Simulation summary

Measurements on MoSe2 (phase not stated) find a hole mass of 0.67 m_e (monolayer, spin-resolved, lighter of two spin-split valence bands). 3R-MoSe2 (biaxially strained by +1.5% in the (0001) plane) was studied in DFT (LDA), where its hole effective mass mh* harmonically averaged over directions equals 0.790 m_0, its strain energy Es equals 5.872 meV/atom and its average in-plane normal stress (+ tensile, − compressive) equals 3.285 GPa.